With r²SCAN+rVV10, we obtain for initially adsorbate-free monoclinic ZrO2(001) (restructured, HBr uptake of 8.4 molecules nm⁻²) (1.07 nm² supercell) (remark: a rebuilt layer, which a real surface needn't reach) a mean Bader charge before the modification (lifted surface Zr bonded to 4 Br of the added atoms) of 2.61 e and a mean Bader charge after the modification (lifted surface Zr bonded to 4 Br of the added atoms) of 2.38 e.
Calculations on initially bare GaAs(110), after adsorbing 17.7 O per nm² (1.35 nm² cell) with r²SCAN+rVV10 (remark: a rebuilt layer, which a real surface needn't reach) yield a mean Bader charge before the modification (surface Ga bonded to 1 O of the added atoms) of 0.73 e, a mean Bader charge after the modification (surface Ga bonded to 1 O of the added atoms) of 1.09 e, a mean length of the intact back bonds to As before the modification (surface Ga bonded to 1 O of the added atoms) of 2.459 Å and a mean length of the intact back bonds to As after the modification (surface Ga bonded to 1 O of the added atoms) of 2.471 Å.
Calculations on initially bare amorphous InGaZnO4, after adsorbing 3.4 HCl per nm² (1.16 nm² cell) with r²SCAN+rVV10 (remark: a rebuilt layer, which a real surface needn't reach; one patch of a glass that a learned potential made) yield a mean Bader charge before the modification (surface Ga bonded to 1 Cl of the added atoms) of 1.90 e, a mean Bader charge after the modification (surface Ga bonded to 1 Cl of the added atoms) of 1.86 e, a mean length of the intact back bonds to O before the modification (surface Ga bonded to 1 Cl of the added atoms) of 1.852 Å and a mean length of the intact back bonds to O after the modification (surface Ga bonded to 1 Cl of the added atoms) of 1.851 Å.
With r²SCAN+rVV10, we obtain for a fluorine-terminated rutile GeO2(110) slab (5.6 on-top and 5.6 bridge-site F per nm²) that has adsorbed 7.5 HF per nm² (1.07 nm² supercell) (remark: a rebuilt layer, which a real surface needn't reach; sensitive to the slab's thickness) a mean Bader charge before the modification (lifted surface O bonded to 2 H of the added atoms) of -1.29 e, a mean Bader charge after the modification (lifted surface O bonded to 2 H of the added atoms) of -1.21 e, a mean length of the intact back bonds to Ge before the modification (lifted surface O bonded to 2 H of the added atoms) of 1.863 Å and a mean length of the intact back bonds to Ge after the modification (lifted surface O bonded to 2 H of the added atoms) of 1.912 Å.